First-principles data

[ωB97M-V//ωB97X-D3(BJ)] gas-phase dissociative electron attachment e⁻ + GeEtCl → GeCl + C2H5⁻ (remark: not checked against measurements): thermochemical threshold at 0 K = 2.78 eV
[r2SCAN-D4//ωB97X-D3(BJ)] the gas-phase dissociative ionization e⁻ + HNsBu2 → CH3CH2CHNHCH(CH3)CH2CH3 + CH3⁺ + 2 e⁻, parent molecule: di-sec-butylamine: thermochemical threshold at 0 K = 13.17 eV
[CCSD(T)//ωB97X-D3(BJ)] dissociative ionization of gaseous SiCl2(C2H4) to SiCl2⁺ + C2H4 + 2e⁻ by electron impact (remark: not checked against measurements): thermochemical threshold at 0 K = 10.55 eV
[r2SCAN-D4//ωB97X-D3(BJ)] the gas-phase dissociative electron attachment e⁻ + NCO → CN + O⁻, parent molecule: the neutral radical of the isocyanato ligand (remark: not checked against measurements): thermochemical threshold at 0 K = 4.73 eV
[ωB97M-V//ωB97X-D3(BJ)] gas-phase ion-pair formation e⁻ + AlHPh → AlH⁺ + Ph⁻ + e⁻ (remark: not checked against measurements): thermochemical threshold at 0 K = 9.35 eV
[B2GP-PLYP-D3(BJ)//ωB97X-D3(BJ)] gas-phase dissociative attachment (e + AsH(NH2) → NH2 + AsH⁻) (remark: not checked against measurements): thermochemical threshold at 0 K = 1.74 eV
[PBE0-D3(BJ)//ωB97X-D3(BJ)] the gas-phase dissociative ionization e⁻ + SiMe2(tBu) → SiMe2⁺ + tBu + 2 e⁻ (remark: not checked against measurements): thermochemical threshold at 0 K = 9.89 eV
[r2SCAN-D4//ωB97X-D3(BJ)] process FeI2(CO)2(g) + e⁻ → FeI(CO)2(g) + I⁺(g) + 2e⁻ (remark: not checked against measurements; includes a large, rough spin-orbit shift; a ground state's spin is unsure): thermochemical threshold at 0 K = 12.31 eV
[r2SCAN-D4//ωB97X-D3(BJ)] electron-impact fragmentation of OAc gas into the anion CO2⁻ and the cation CH3⁺, parent molecule: the neutral radical of the acetato ligand (remark: not checked against measurements): thermochemical threshold at 0 K = 10.10 eV
[PBE0-D3(BJ)//ωB97X-D3(BJ)] the gas-phase dissociative ionization e⁻ + AlMe2(OPh) → AlMe(OPh) + CH3⁺ + 2 e⁻ (remark: not checked against measurements): thermochemical threshold at 0 K = 13.40 eV
[ωB97M-V//ωB97X-D3(BJ)] Ni⁻ + Cl channel of DEA to gaseous NiCl (remark: not checked against measurements; the double hybrid and the other functionals disagree; an electronic state is unsure): thermochemical threshold at 0 K = 2.94 eV
[r2SCAN-D4//ωB97X-D3(BJ)] gas-phase dissociative electron attachment e⁻ + Rh(hfac)(cod) → Rh(cod)⁻ + hfac, cod: 1,5-cyclooctadiene, hfac: hexafluoroacetylacetonato (remark: not checked against measurements; a ground state's spin is unsure): thermochemical threshold at 0 K = 4.74 eV
[CCSD(T)//ωB97X-D3(BJ)] reaction FeOBr(g) + e⁻ → FeO(g) + Br⁻(g) (remark: not checked against measurements; some of this molecule's thresholds have a large triples correction): thermochemical threshold at 0 K = 0.34 eV
[r2SCAN-D4//ωB97X-D3(BJ)] SiHF2⁺ formation from gas-phase SiH2F2 (e⁻ + SiH2F2 → SiHF2⁺ + H + 2e⁻) (remark: not checked against measurements): thermochemical threshold at 0 K = 12.41 eV
[B2GP-PLYP-D3(BJ)//ωB97X-D3(BJ)] reaction VI3(g) + e⁻ → VI2(g) + I⁻(g) (remark: not checked against measurements; an electronic state is unsure): thermochemical threshold at 0 K = -0.79 eV
[ωB97M-V//ωB97X-D3(BJ)] gas-phase dissociative ionization e⁻ + Cu(acac)(OH2) → Cu(acac) + H2O⁺ + 2 e⁻, acac: acetylacetonato (remark: not checked against measurements): thermochemical threshold at 0 K = 13.15 eV
[r2SCAN-D4//ωB97X-D3(BJ)] gas-phase ion-pair dissociation e⁻ + MgClI → MgI⁺ + Cl⁻ + e⁻ (remark: not checked against measurements): thermochemical threshold at 0 K = 8.61 eV
[r2SCAN-D4//ωB97X-D3(BJ)] process GeF3Cl(g) + e⁻ → GeF3(g) + Cl⁺(g) + 2e⁻ (remark: not checked against measurements): thermochemical threshold at 0 K = 16.95 eV
[CCSD(T)//ωB97X-D3(BJ)] process AlCl(AsH3)(g) + e⁻ → Al(AsH3)(g) + Cl⁺(g) + 2e⁻ (remark: not checked against measurements): thermochemical threshold at 0 K = 17.93 eV
[r2SCAN-D4//ωB97X-D3(BJ)] gas-phase negative ion formation via e⁻ + RuHCl2 → RuHCl⁻ + Cl (remark: not checked against measurements): thermochemical threshold at 0 K = 2.00 eV
[PBE0-D3(BJ)//ωB97X-D3(BJ)] production of PF3⁻ plus Ni(CO) by dissociative attachment of a free electron to vapor-phase Ni(CO)(PF3) (remark: not checked against measurements): thermochemical threshold at 0 K = 1.86 eV
[B2GP-PLYP-D3(BJ)//ωB97X-D3(BJ)] gas-phase dissociative electron attachment e⁻ + ZnCl(NEtMe) → ZnCl⁻ + NEtMe (remark: not checked against measurements): thermochemical threshold at 0 K = 0.81 eV
[PBE0-D3(BJ)//ωB97X-D3(BJ)] ZrH⁺ formation from gas-phase Zr(O)H (e⁻ + Zr(O)H → ZrH⁺ + O + 2e⁻) (remark: not checked against measurements): thermochemical threshold at 0 K = 14.36 eV
[CCSD(T)//ωB97X-D3(BJ)] electron-impact fragmentation of Ir(CO)(PH3) gas into the anion Ir(PH3)⁻ and the cation CO⁺ (remark: not checked against measurements; a ground state's spin is unsure): thermochemical threshold at 0 K = 15.60 eV